DFT results

- CsAmS2 (space group R-3m): r²SCAN+rVV10 real part of the dielectric function at 633 nm 6.6, imaginary part of the dielectric constant at a wavelength of 633 nm 1.4